Calculated properties

| formula | space group | method | bulk modulus [GPa] |
|---|---|---|---|
| Ba2SrZn3O6 | C2 | PBEsol | 94 |
| CaY2F8 | C2/m | SevenNet-0 (machine-learned potential) | 60 |
| MgZnIn4O8 | R3m | PBEsol | 149 |
| In5GaP4Bi2 | P3m1 | PBEsol | 52 |
| MgPd2Cd3 | P6/mmm | HSEsol | 88 |
| HgIn4As4Se | R3m | PET-OMat-S (machine-learned potential) | 47 |
| LaCaAuAg | F-43m | HSE06 | 53 |
| BaGeTeO6 | P-6c2 | SevenNet-l3i5 (machine-learned potential) | 90 |